{"formula": "Al₂O₃/GaN(0001) interface", "case": "added F atom (bonded to 1 Al at 1.78 Å; 0.5 Å into the amorphous Al2O3 from the interface at the Ga face (0001) of GaN) at an O vacancy with added 2 F (charge 0; 0.7 Å into the amorphous Al2O3 from the interface at the Ga face (0001) of GaN) in a stack", "xc": "HSE06", "remark": "one small model of the interface; the glass has partly ordered", "F IAO charge (ground state) [e]": -0.50}
{"formula": "the reaction Hf(NH)F3* → Hf(HF)NF2* on Hf/N-terminated HfN(100)", "xc": "r2SCAN+rVV10//rev-vdW-DF2", "remark": "the same calculation in rev-vdW-DF2 missed its lab check; probably too high; no saddle, and the path may rise further", "maximum energy along the proposed reaction path, relative to the adsorbed reactant [eV]": 3.20}